{"formula": "gas-phase reaction Co(CO)2(NO)(CNMe) → Co(CO)2(NO) + CNMe", "case": "CNMe: methyl isocyanide", "xc": "a collision-limit estimate on ωB97M-V//PBE0-D3(BJ)", "remark": "not checked against measurements; the functionals disagree widely; spin-contaminated", "log10 of the upper limit to the high-pressure-limit rate constant (s⁻¹) at 200 °C": 3.2, "log10 of the upper limit to the high-pressure-limit rate constant (s⁻¹) at 300 °C": 5.8, "log10 of the upper limit to the high-pressure-limit rate constant (s⁻¹) at 400 °C": 7.7}